Computed values

gaseous SbH2(SH), name: dihydrido(sulfanyl)antimony by binary-encounter-Bethe (BEB) theory on Hartree-Fock orbitals with an ωB97M-V threshold (remark: not checked against measurements) → ionization rate constant Kiz for Maxwellian electrons at Te = 2 eV 4.4e-16 m³/s, ionization rate constant Kiz for Maxwellian electrons at Te = 3 eV 3.2e-15 m³/s, ionization rate constant Kiz for Maxwellian electrons at Te = 5 eV 1.9e-14 m³/s, ionization rate constant Kiz for Maxwellian electrons at Te = 10 eV 8.3e-14 m³/s
Mg-doped polar orthorhombic Hf0.5Zr0.5O2 (Pca2₁) with Mg on 6.25% of cation sites and charge-compensating vacancies on 3.12% of O sites, (001) film at -2% biaxial strain, one quasi-random Hf15Zr15Mg2O62 cell, single domain, axis 1 the long one and 3 along the polarization as counted from fluorite by r2SCAN+rVV10 (remark: not checked against measurements) → d33,eff of a clamped film along the film normal 0.38 pm/V
HfZrO4 (space group Pc), Al on Hf's site next to a vacancy of O, polar orthorhombic phase, Hf and Zr in alternate (001) planes, charge +2, spin 1/2, on the O site with 2 Hf and 2 Zr at a mean 2.19 Å, about C1 symmetry, nucleus: Hf with 7 O at 2.04 to 2.50 Å, 2.5 Å from the atom with the most spin by PBEsol on HSE06 geometries → Voronoi spin population of the atom -0.004 electrons
IGZO (space group P2/m), F–H complex (F(i)–H(i)), with its cations ordered, net spin 1 μB at charge +1 and 0 μB at charge 0 by HSE06 hybrid DFT (remark: the same atoms are lower as another defect; such values missed their lab check) → ħω_eff, charge state q = +1, along the +1/0 configuration coordinate 25 meV, structural relaxation energy of the q = 0 state from the atomic positions of the q = +1 state 1.49 eV, S (q = 0, from the q = +1 geometry) 45, ħω_eff, charge state q = 0, along the +1/0 configuration coordinate 30 meV, emission linewidth at 0 K for electron capture by the +1 charge state 0.56 eV
amorphous Ta2O5 with 4.7 OH per nm², reaction O-H* + Hf(OiPr)4 → O-Hf(OiPr)3* + iPrOH (Hf(OiPr)4 = tetraisopropoxohafnium), 1.27 nm² cell, gas at 10 Pa by transition-state theory on ωB97M-V//r2SCAN+rVV10 (remark: not checked against measurements; an upper limit; one patch of a glass that a learned potential made; the path is probably at a poor site; the slab has a lower form) → −kB d ln k_des/d(1/T) of the gaseous product at 250 °C 0.53 eV, log10 k_des (k_des in s⁻¹) for the gaseous product at 250 °C 11.9
the gas-phase ion-pair formation e⁻ + n-C3F7I → n-C3F7⁺ + I⁻ + e⁻, parent molecule: heptafluoro-1-iodopropane by PBE0-D3(BJ)//ωB97X-D3(BJ) (remark: not checked against measurements) → thermochemical reaction threshold ΔE(0 K) 8.31 eV
non-defect O atom near the interface of a-InGa3Zn2O8 with an a-Al2O3 overlayer, 0.8 Å into the amorphous InGa3Zn2O8 from interface 2, total charge +1, reaction: O-H → H on another O, sought towards the channel's middle by r2SCAN meta-GGA (remark: one path at one site in one model; an end point may not be fully relaxed; the path dips below its start; the reactants have a lower arrangement; not checked against measurements) → reaction energy -0.36 eV
ZrCp(NMe2)3 adsorbed on bare Co(0001), coverage 0.68 per nm², intact by vdW-DF2 → shortest N-Co bond length between adsorbate and surface 2.32 Å